Task: estimate the vdW-DF-cx result for HfSn2GeO8 in Immm, No. 71.
Answer: electron effective mass 0.22 m_e

Task: estimate the DFT (PBEsol) result for AlCu in P4/mmm, No. 123 (remark: doubtful: the cell and its end members may not have kept one structure).
Answer: energy of mixing from Al and Cu in the Fm-3m structure -163.2 meV/atom

Task: estimate the DFT (PBE) result for a substitutional Zn impurity at the Ni site (site 2 of 2) in RuCoNi2Si8 in P2/m, No. 10 (site fraction 1/4).
Answer: lattice constant a 6.781 Å, lattice constant b 3.909 Å, lattice constant c 6.732 Å, mean distance from the doped site to its 8 nearest neighbours 2.505 Å and change in volume per atom 2.950 %

Q: What does RPBE give for the Sc2AlN3(001) surface in I4/mmm, No. 139 (13.1 Å thick film)?
A: The calculated band gap is 0.20 eV.

Task: estimate the revPBE+D3(BJ) result for the rocksalt GaN(001) surface in Fm-3m, No. 225 (12.8 Å thick film).
Answer: surface energy 1.62 J/m2

Task: estimate the DFT (PBE) result for the (001) surface of ZrGeO4 in I41/a (10.5 Å film).
Answer: calculated band gap 3.93 eV

Task: estimate the DFT-LDA result for a neutral Zn vacancy in ZnCr2Se4 in Fd-3m, No. 227 (28-atom simulation cell, with respect to the elemental phases) (remark: doubtful: it includes the strain energy of another functional's geometry).
Answer: formation energy 1.81 eV

Task: estimate the DFT (PBEsol) result for the MoTiC2(11-20) surface in P-6m2, No. 187 (7.1 Å thick film).
Answer: work function 4.07 eV

Q: What does PW91 give for a neutral Si vacancy in GeSiO4 in P-421m (24-atom cell) (remark: doubtful: the moment doesn't fit the electron count, so bands are partly filled on this k-mesh)?
A: The net spin moment of the cell is 3.657 μB and the largest spin moment on one atom is 0.579 μB.

Task: estimate the MACE-MPA-0 (machine-learned potential) result for a substitutional Cd impurity at the Bi site in K3BiO3 in P213, No. 198 (site fraction 1/4).
Answer: substitution energy 2.40 eV

Q: What does HSEsol give for Sc2GaAlN4 in P3m1, No. 156?
A: The calculated smallest direct gap is 4.010 eV.

Q: What does PET-OMAD-S (machine-learned potential) give for the (11-20) surface of W2CO in P3m1 (4.4 Å film)?
A: The surface energy is 1.79 J/m2.

Task: estimate the PBE+D3(BJ) result for a 2D sheet of InGaS2 in R3m, No. 160 (number of layers: 3).
Answer: mean distance to the nearest neighbour 2.446 Å, height between the outermost atoms 20.70 Å and mean spacing of the layers 7.880 Å

Task: estimate the HSE06@PBE result for the (010) surface of HfSiO4 in Cmmm (9.8 Å film).
Answer: calculated smallest direct gap 3.152 eV

Q: What does DFT (PBEsol) give for a neutral Mg vacancy (4-fold site) in Mg2Ti3O8 in P63mc, No. 186 (26-atom simulation cell, with respect to the elemental phases)?
A: The formation energy is 8.36 eV.

Q: What does DFT (PBE) give for a substitutional Fe impurity at the Ti site in rhombohedral BaTiO3 (site fraction 1/7)?
A: The substitution energy is 6.46 eV.

Q: What does SCAN give for the ReSTe(001) surface in F-43m, No. 216 (10.2 Å thick film)?
A: The work function is 4.70 eV.

Task: estimate the DFT (PBEsol) result for YSc3AlInAs6 in Pmm2.
Answer: density of states within about 0.4 eV of the Fermi level 0.247 states/eV per atom

Task: estimate the DFT (PBE) result for a substitutional Te impurity at the Se site in PdSe2 in Pa-3, No. 205 (site fraction 1/16).
Answer: density of states within about 0.4 eV of the Fermi level 0.576 states/eV per atom

Q: What does DFT (PBEsol) give for Sc4MgZnO8 in F-43m?
A: The hole mass (harmonic mean over directions) is 1.062 m_e, the shear modulus (Hill average) is 75.37 GPa, the Young's modulus (Hill average) is 195.0 GPa, the highest zone-centre vibration of the computed cell is 619.1 cm⁻¹, the energy of mixing from Sc2ZnO4 and Sc2MgO4 in the Fd-3m structure is -1.124 meV/atom and the Poisson's ratio (Hill average) is 0.294.

Q: What does DFT (PBE) give for AuInSn2 in P4/mmm, No. 123 (remark: doubtful)?
A: The mean Fermi velocity is 8.715 10⁵ m/s.

Task: estimate the SCAN result for the (11-20) surface of Cd2SeTe in P3m1 (8.9 Å film).
Answer: electron affinity 4.01 eV

Q: What does r2SCAN meta-GGA give for the (010) surface of YTaSi2 in Pmc21 (10.6 Å film)?
A: The density of states within about 0.2 eV of the Fermi level is 0.548 states/eV per atom.

Task: estimate the DFT (PBEsol) result for a neutral Al vacancy (site 1 of 3) in TaNbAl6 in Cmmm (under -0.75% of biaxial strain in the (010) plane ({001} on the underlying tetragonal axes), 32-atom cell).
Answer: density of states within about 0.4 eV of the Fermi level 0.291 states/eV per atom